Zn₃V [Pm3̄m, No. 221], -4.5% equibiaxial strain in (001); PBE; lowest zone-center optical phonon frequency (negative if imaginary) 149.1 cm^-1
TiSnSi2O8 [Pm]; MACE-MPA-0 (machine-learned potential); lowest zone-center optical phonon frequency (negative if imaginary) 118.1 cm^-1